Crystal; Space group; Case; Theory; Remark; Binding energy (positive for attraction) [eV]
copper; Fm3̄m, cubic; Mo-O pair (Mo on Cu's site and interstitial O), supercell of 108 sites, pair distance 1.91 Å, 4 shared host neighbours, O with 5 neighbouring Cu; DFT-r2SCAN; not checked against measurements; 0.687